Relaxed structures from a DFT study of a recoiling Si atom in Si3N4; β-Si3N4 structure, bonded to 4 N, 182-atom cell at 0 K, 31° from pointing at a bonded neighbour, on a line that passes 0.1 Å from the Si atom 2.9 Å ahead

They can include metastable forms, forms that only their symmetry keeps from distorting, and reference structures, such as a clean host or a free molecule. Many lattices were held, and may come from another functional. Learned potentials proposed many of the starting structures, and made any amorphous part.

A supercell after a recoil (104 N and 78 Si atoms), relaxed in r2SCAN:
182
Lattice="11.4032 6.5836 0 11.4032 -6.5836 2.9051 7.6021 0 -11.6204" pbc="T T T"
N 12.777 -0.203 -10.659
Si 12.964 1.53 -10.665
N 11.378 2.239 -10.711
Si 10.016 1.176 -10.647
N 16.212 2.144 -10.633
N 18.975 2.206 -10.626
Si 18.779 3.914 -10.636
N 20.36 4.619 -10.643
N 17.642 -4.653 -9.188
Si 19.21 -3.923 -9.186
N 11.385 -2.222 -9.199
N 14.155 -2.196 -9.235
N 18.948 -2.226 -9.167
N 21.769 -1.912 -9.185
Si 9.798 -1.526 -9.191
Si 17.365 -1.546 -9.187
Si 12.758 -1.168 -9.219
N 9.972 0.211 -9.194
N 17.552 0.176 -9.171
N 25.251 0.151 -9.219
N 13.806 1.964 -9.209
N 21.395 1.971 -9.163
Si 23.016 2.635 -9.204
Si 15.398 2.653 -9.189
N 15.199 4.371 -9.19
N 17.968 4.393 -9.184
Si 16.572 5.415 -9.182
Si 20.252 -1.129 -9.137
N 15.192 -4.414 -7.766
Si 14.949 -2.704 -7.79
Si 22.572 -2.601 -7.813
N 16.528 -2.015 -7.769
N 12.777 -0.215 -7.774
Si 25.228 1.115 -7.77
Si 12.973 1.508 -7.761
N 11.39 2.198 -7.756
Si 16.786 -5.085 -7.738
N 20.019 -4.384 -7.727
N 24.195 -1.966 -7.74
N 20.242 -0.196 -7.676
N 28.009 -0.226 -7.73
Si 17.574 1.089 -7.694
Si 10.006 1.16 -7.737
Si 20.549 1.503 -7.709
N 16.193 2.138 -7.731
N 23.811 2.126 -7.749
N 18.953 2.153 -7.705
Si 18.77 3.868 -7.743
N 20.35 4.589 -7.748
N 16.606 6.355 -7.723
N 14.143 -2.183 -6.35
N 17.629 -4.653 -6.282
Si 19.196 -3.919 -6.265
N 11.372 -2.227 -6.307
N 21.749 -2.16 -6.312
Si 9.781 -1.548 -6.296
Si 25.019 -1.513 -6.294
Si 12.741 -1.171 -6.331
Si 20.298 -1.186 -6.258
N 9.969 0.181 -6.298
N 25.235 0.213 -6.285
N 13.81 1.95 -6.303
N 21.41 1.936 -6.262
Si 15.391 2.647 -6.285
Si 23.004 2.641 -6.293
N 17.974 4.329 -6.285
N 15.192 4.361 -6.294
Si 13.614 5.073 -6.301
Si 16.591 5.366 -6.295
N 18.896 -2.224 -6.192
Si 17.232 -1.642 -6.209
N 17.452 0.111 -6.225
Si 15.144 -2.584 -4.979
Si 22.593 -2.662 -4.872
N 12.718 -0.195 -4.9
Si 12.97 1.511 -4.859
Si 16.818 -5.088 -4.812
N 12.435 -4.416 -4.841
N 20.041 -4.351 -4.816
N 15.256 -4.329 -4.835
N 8.955 -2.032 -4.835
N 24.176 -1.954 -4.848
N 5.281 -0.317 -4.841
N 20.382 -0.248 -4.805
Si 17.53 1.046 -4.784
Si 10.021 1.128 -4.842
Si 25.273 1.19 -4.843
Si 5.547 1.373 -4.847
Si 20.577 1.464 -4.812
N 8.641 2.144 -4.827
N 16.186 2.143 -4.817
N 18.948 2.08 -4.779
N 11.391 2.187 -4.841
Si 18.771 3.823 -4.829
Si 11.211 3.898 -4.847
N 12.787 4.603 -4.848
N 14.277 -1.95 -3.551
Si 12.742 -1.131 -3.456
N 17.711 -4.674 -3.391
Si 11.634 -3.934 -3.385
N 11.407 -2.221 -3.402
N 21.839 -2.154 -3.391
Si 9.809 -1.545 -3.396
Si 5.187 -1.225 -3.386
Si 20.419 -1.193 -3.371
N 9.995 0.179 -3.385
N 25.237 0.22 -3.388
N 6.34 1.802 -3.361
N 13.812 1.939 -3.392
N 21.453 1.91 -3.363
Si 7.845 2.646 -3.375
Si 15.378 2.668 -3.379
N 10.438 4.415 -3.38
N 15.181 4.374 -3.393
N 17.985 4.351 -3.379
Si 13.599 5.06 -3.388
Si 19.232 -3.861 -3.348
N 19.045 -2.161 -3.15
N 17.416 0.183 -3.215
N 16.728 -1.048 -2.659
Si 15.236 -1.772 -2.165
N 15.382 -4.567 -1.963
N 12.757 -0.2 -1.975
N 19.022 2.226 -1.955
Si 13.869 -5.423 -1.929
N 12.493 -4.365 -1.929
Si 7.407 -2.654 -1.929
N 8.994 -1.975 -1.93
N 5.211 -0.293 -1.931
N 20.312 -0.232 -1.893
Si 10.029 1.133 -1.929
Si 17.587 1.287 -1.866
Si 5.452 1.397 -1.94
Si 12.98 1.521 -1.933
Si 20.587 1.515 -1.914
N 8.655 2.18 -1.92
N 11.398 2.187 -1.925
N 16.173 2.236 -1.904
Si 11.206 3.901 -1.915
N 12.786 4.601 -1.922
Si 18.215 -1.311 -1.747
N 15.814 -3.254 -1.531
N 17.731 0.187 -0.59
N 13.746 -6.392 -0.488
N 10.061 -4.654 -0.48
Si 11.637 -3.923 -0.479
N 6.583 -2.19 -0.482
N 11.422 -2.21 -0.481
N 19.036 -2.223 -0.517
N 14.365 -1.674 -0.452
Si 9.816 -1.531 -0.472
Si 5.17 -1.191 -0.464
Si 12.718 -1.082 -0.471
N 2.379 0.216 -0.478
N 9.993 0.192 -0.469
N 6.24 1.919 -0.493
N 13.808 1.94 -0.459
Si 7.824 2.631 -0.473
N 10.389 4.404 -0.474
Si 13.6 5.075 -0.467
Si 20.436 -1.197 -0.417
Si 15.386 2.676 -0.438
N 15.177 4.384 -0.444
Si 15.468 -2.971 0.154
N 15.25 -4.493 0.858
Si 17.656 1.056 0.906
Si 13.82 -5.445 0.963
N 12.446 -4.389 0.978
Si 7.381 -2.719 0.959
N 8.967 -2.001 0.959
N 12.607 -0.173 1.01
N 20.439 -0.23 0.998
Si 10.016 1.135 0.999
Si 12.955 1.53 1.004
Si 20.609 1.495 0.982
N 16.277 2.185 0.961
N 19.02 2.157 0.961
N 16.465 -1.975 1.075
Si 15.11 -0.757 1.276
N 19.028 -2.245 2.418
Si 17.449 -1.587 2.398
Si 20.384 -1.177 2.446
